r²SCAN run on Sn2Si3C4Ge (space group R3m), (11-20) surface, 6.8 Å film (remark: doubtful: it includes the strain energy of another functional's geometry) finished: surface energy = 1.4 J/m²
PBE run on simple cubic Ge (space group Pm3̄m), substitutional Sn, on 1 of 32 sublattice sites finished: substitution energy = 0.2 eV